Compound, System, Theory, Calculated largest E_g near the Fermi energy [eV], Calculated E_gap (HOMO-LUMO) [eV], M_tot per cell [Bohr magnetons], Largest local magnetic moment (spin contribution) [Bohr magnetons], experiment
aluminum nitride (AlN), "Zn_Al, x_Zn = 5.56%", HSE, 4.404, 0.550, 1, 0.346, "undoped AlN (wurtzite, P63mc): band gap = 6.1 eV (0 K)"